| Formula | Space group | System | Functional | Remark | Result | expt. |
|---|---|---|---|---|---|---|
| LiBGeS4 | No. 82 | - | PBEsol | - | directional harmonic mean hole mass ⟨1/mh*⟩⁻¹ 0.689 m₀; shear modulus (VRH average) 22.60 GPa; Young's modulus E in the Hill approximation 57.89 GPa; elastic stiffness c11 73.79 GPa; elastic stiffness c12 16.83 GPa | - |
| cinnabar-type HgSe | - | under an applied pressure of 1 GPa | r²SCAN+D3(BJ) | - | directional harmonic mean hole mass ⟨1/mh*⟩⁻¹ 1.364 m₀ | HgSe (zinc blende, F-43m) at ambient pressure: hole mass 0.78 m_e |
| ScIn3AlN5 | No. 160 | - | PBEsol | - | directional harmonic mean hole mass ⟨1/mh*⟩⁻¹ 0.486 m₀; shear modulus (VRH average) 54.02 GPa; Young's modulus E in the Hill approximation 144.4 GPa; elastic stiffness c11 234.6 GPa; elastic stiffness c12 106.0 GPa | - |
| In2O3 | No. 36 | +3% equibiaxial strain in (001) | r2SCAN | doubtful | directional harmonic mean hole mass ⟨1/mh*⟩⁻¹ 2.686 m₀ | - |
| C2H8Cl2N4Te2Zn | No. 2 | - | r²SCAN+D3(BJ) | doubtful | directional harmonic mean hole mass ⟨1/mh*⟩⁻¹ 2.937 m₀ | - |
| LiCdBN2 | No. 119 | at the lattice parameters of LiMgBN2 | PBEsol | - | directional harmonic mean hole mass ⟨1/mh*⟩⁻¹ 0.855 m₀; elastic stiffness c11 128.9 GPa; elastic stiffness c12 153.6 GPa; elastic stiffness c13 148.0 GPa; elastic stiffness c33 207.4 GPa | - |
| Pb2MgSe3 | Immm | - | PBEsol | - | directional harmonic mean hole mass ⟨1/mh*⟩⁻¹ 0.188 m₀ | - |
| K3AsS4 | No. 217 | - | v2-sregTM | - | directional harmonic mean hole mass ⟨1/mh*⟩⁻¹ 1.567 m₀ | - |
| BiGaSeO6 | No. 149 | - | LDA | - | directional harmonic mean hole mass ⟨1/mh*⟩⁻¹ 0.557 m₀ | - |
| Na2ScSbSe4 | P2/m | - | PBEsol | doubtful | directional harmonic mean hole mass ⟨1/mh*⟩⁻¹ 0.326 m₀ | - |
| GaBN2 | P3m1 | -2% biaxial strain in the (0001) plane | SCAN | - | directional harmonic mean hole mass ⟨1/mh*⟩⁻¹ 0.688 m₀; ΔE vs. the undeformed cell 12.35 meV/atom; mean in-plane stress σ∥ (positive = tensile) -11.38 GPa | - |
| Ba2SiTeSe3 | No. 11 | - | HSE06 | doubtful | directional harmonic mean hole mass ⟨1/mh*⟩⁻¹ 0.734 m₀ | - |